First-principles data

[optB88-vdW//rev-vdW-DF2] Zn-covered Cu(111) surface (atomic Zn adlayer), 0.9 nm² cell (remark: not checked against measurements; lies above a mixture of thinner and denser layers in rev-vdW-DF2): ΔE_ads per adsorbate (mean, 4.4 nm^-2, negative = exothermic) = -1.19 eV, ΔE_ads per adsorbate (mean, 6.7 nm^-2, negative = exothermic) = -1.21 eV, ΔE_ads per adsorbate (mean, 8.9 nm^-2, negative = exothermic) = -1.24 eV, ΔE_ads per adsorbate (mean, 11.1 nm^-2, negative = exothermic) = -1.27 eV, ΔE_ads per adsorbate (mean, 13.3 nm^-2, negative = exothermic) = -1.29 eV, ΔE_ads per adsorbate (mean, 15.5 nm^-2, negative = exothermic) = -1.32 eV
[optB88-vdW//rev-vdW-DF2] CH3-covered Al-terminated Al3Ta(110), 1.4 nm² cell (remark: not checked against measurements): ΔE_ads per adsorbate (mean, 0.7 nm^-2, negative = exothermic) = -2.14 eV, ΔE_ads per adsorbate (mean, 2.9 nm^-2, negative = exothermic) = -2.08 eV, ΔE_ads per adsorbate (mean, 4.3 nm^-2, negative = exothermic) = -2.04 eV, ΔE_ads per adsorbate (mean, 5.7 nm^-2, negative = exothermic) = -1.97 eV, ΔE_ads per adsorbate (mean, 7.2 nm^-2, negative = exothermic) = -1.91 eV, ΔE_ads per adsorbate (mean, 8.6 nm^-2, negative = exothermic) = -1.81 eV
[RPBE//rev-vdW-DF2] NO adlayer on the Rh(111) surface, 1.01 nm² cell (remark: lies above a mixture of thinner and denser layers in rev-vdW-DF2): ΔE_ads per adsorbate (mean, 13.9 nm^-2, negative = exothermic) = -1.21 eV
[RPBE//rev-vdW-DF2] NO adlayer on the Ir(111) surface, 1.03 nm² cell (remark: lies above a mixture of thinner and denser layers in rev-vdW-DF2): ΔE_ads per adsorbate (mean, 12.6 nm^-2, negative = exothermic) = -1.14 eV, ΔE_ads per adsorbate (mean, 13.6 nm^-2, negative = exothermic) = -1.00 eV
[rev-vdW-DF2] NH3 adlayer on the Co(0001) surface, 0.85 nm² cell (remark: not checked against measurements; at best metastable in rev-vdW-DF2): ΔE_ads per adsorbate (mean, 7.1 nm^-2, negative = exothermic) = -0.42 eV
[rev-vdW-DF2] (110) facet of RhAl, Al/Rh-terminated, with adsorbed C2H4, 1.01 nm² cell (remark: not checked against measurements; a forced packing, past saturation): ΔE_ads per adsorbate (mean, 6.9 nm^-2, negative = exothermic) = -0.44 eV, ΔE_ads per adsorbate (mean, 7.9 nm^-2, negative = exothermic) = -0.12 eV
[RPBE//rev-vdW-DF2] adsorbed layer of NO on Si-terminated C54-TiSi2(111), 1.36 nm² cell (remark: not checked against measurements; the surface itself rearranges; at best metastable in rev-vdW-DF2; lies above a mixture of thinner and denser layers in rev-vdW-DF2): ΔE_ads per adsorbate (mean, 7.3 nm^-2, negative = exothermic) = -1.34 eV
[rev-vdW-DF2] C6H6 adsorbed on Ru/Si-terminated CsCl-type RuSi(110), 0.97 nm² cell (remark: not checked against measurements): ΔE_ads per adsorbate (mean, 1.0 nm^-2, negative = exothermic) = -0.74 eV, ΔE_ads per adsorbate (mean, 2.1 nm^-2, negative = exothermic) = -0.60 eV